PBEsol gives interstitial O at the Σ3 (112)[1-10] symmetric tilt grain boundary in CsCl-type NiAl (1.24 solute atoms per nm²) (remark: not checked against measurements) a segregation energy from the same sort of site in bulk NiAl (negative if bound) (most stable site) of -0.95 eV.